First-principles data

## bare Ru(0001), reaction Ru(EtCp)2 → C14H17Ru* + H* (by C-H scission; Ru(EtCp)2 = bis(ethylcyclopentadienyl)ruthenium) at a full inhibitor layer of aniline (bound by aniline → C6H6N* + ½ H2; 1.9 per nm²), 1.57 nm² cell
optB88-vdW//r²SCAN+rVV10 results
remark: not checked against measurements
transition-state level, with the zero of energy at the separated reactants: -0.57 eV
transition-state energy relative to the adsorbed state: 0.59 eV
ΔE_TS = E_TS(with inhibitor) − E_TS(without inhibitor), best site on each surface: 1.11 eV
reaction energy from the separated reactants to the adsorbed products: -1.29 eV